DFT results

Within DFT-PBEsol, W$_3$Mo$_3$Nb$_2$Ta$_4$ [I4/mmm] is found to have an isotropic aggregate V$_P$ of 4.962 km/s, a polycrystalline shear wave velocity of 2.394 km/s and a Debye characteristic temperature from elastic data of 315.3 K.
Cu$_2$Zr$_8$InMg [I4/mmm] was studied in DFT-PBEsol, where its isotropic aggregate V$_P$ equals 4.745 km/s, its polycrystalline shear wave velocity equals 2.475 km/s and its Debye characteristic temperature from elastic data equals 302.4 K.
In experiments on AlNi4Y (Haucke compound, P6/mmm), the Debye temperature is 449.4 K (polycrystal, calorimetric, low-temperature calorimetry). AlNi$_4$Y [Cmmm] was studied in DFT-PBEsol, where its isotropic aggregate V$_P$ equals 5.966 km/s, its polycrystalline shear wave velocity equals 3.233 km/s and its Debye characteristic temperature from elastic data equals 449.6 K.
Within DFT-PBEsol, In$_3$BP$_3$Sb [Amm2] is found to have an isotropic aggregate V$_P$ of 4.822 km/s, a polycrystalline shear wave velocity of 2.665 km/s and a Debye characteristic temperature from elastic data of 309.4 K.
RuTaAs [F$\bar{4}$3m] was studied in PET-OMAD-S (machine-learned potential), where its isotropic aggregate V$_P$ equals 4.528 km/s, its polycrystalline shear wave velocity equals 2.122 km/s and its Debye characteristic temperature from elastic data equals 275.4 K.
Within DFT-PBEsol, Li$_3$HF$_2$ [C2/c] is found to have an isotropic aggregate V$_P$ of 7.754 km/s, a polycrystalline shear wave velocity of 4.865 km/s and a Debye characteristic temperature from elastic data of 796.5 K.
Within DFT-PBEsol, SnV$_5$ [Cmmm] is found to have an isotropic aggregate V$_P$ of 6.201 km/s, a polycrystalline shear wave velocity of 3.189 km/s and a Debye characteristic temperature from elastic data of 439.8 K.
Mg$_4$SrBa$_3$ [Im$\bar{3}$m] was studied in DFT-PBEsol, where its isotropic aggregate V$_P$ equals 3.212 km/s, its polycrystalline shear wave velocity equals 1.843 km/s and its Debye characteristic temperature from elastic data equals 181.0 K.
Within DFT-HSE06, Hf$_2$Zn$_2$SO$_5$ [P1] is found to have an isotropic aggregate V$_P$ of 5.836 km/s, a polycrystalline shear wave velocity of 2.984 km/s and a Debye characteristic temperature from elastic data of 423.9 K.
Within DFT-PBEsol, V$_3$TaC$_4$ [Pm$\bar{3}$m] is found to have an isotropic aggregate V$_P$ of 8.659 km/s, a polycrystalline shear wave velocity of 5.218 km/s and a Debye characteristic temperature from elastic data of 813.7 K.
Within DFT-PBEsol, In$_2$MgCa [Fm$\bar{3}$m] is found to have an isotropic aggregate V$_P$ of 3.739 km/s, a polycrystalline shear wave velocity of 2.049 km/s and a Debye characteristic temperature from elastic data of 234.2 K.
Within DFT-PBEsol, Li$_4$RbCsCl$_6$ [C2/m] is found to have an isotropic aggregate V$_P$ of 3.814 km/s, a polycrystalline shear wave velocity of 2.068 km/s and a Debye characteristic temperature from elastic data of 241.3 K.
GaAlSc$_6$Si$_4$ [C2/m] was studied in DFT-PBEsol, where its isotropic aggregate V$_P$ equals 7.062 km/s, its polycrystalline shear wave velocity equals 4.153 km/s and its Debye characteristic temperature from elastic data equals 520.8 K.
Within DFT-PBEsol, BaZnAuGa2 [Imm2] is found to have an isotropic aggregate V$_P$ of 3.536 km/s, a polycrystalline shear wave velocity of 1.873 km/s and a Debye characteristic temperature from elastic data of 223.3 K.
Within DFT-PBEsol, Co$_5$Hf [Cmmm] is found to have an isotropic aggregate V$_P$ of 5.510 km/s, a polycrystalline shear wave velocity of 2.937 km/s and a Debye characteristic temperature from elastic data of 429.8 K.
Within DFT-PBEsol, ZnBa$_2$SeO$_6$ [Fm$\bar{3}$m] is found to have an isotropic aggregate V$_P$ of 5.511 km/s, a polycrystalline shear wave velocity of 2.897 km/s and a Debye characteristic temperature from elastic data of 415.8 K.